DFT results

In2MgLi5 [R-3m, no. 166] was studied in r2SCAN meta-GGA, where its volumetric mass density equals 3.25 g/cc, its energy relative to competing phases equals 6 meV/atom, its cohesive energy of the solid equals 2.09 eV/atom and its N(E_F) equals 0.32 per eV per atom.

Within r2SCAN meta-GGA, PtRh4Sr2B4(0 2 1) [Fmmm, no. 69] is found to have a specific surface energy of 1.6 J/m².

ZrMnO3 [R3c, no. 161] was studied in Boltzmann equation in r2SCAN+U, where its off-diagonal share of the phonon thermal conductivity at 300 K in an r2SCAN+U BTE calculation equals 6.18 % and its r2SCAN+U BTE mode-averaged phonon linewidth normalized by frequency at 300 K equals 2.63 %.

Tb5Te7 [C2/m, no. 12] was studied in r2SCAN+rVV10, where its formation energy equals -1.7 eV/atom.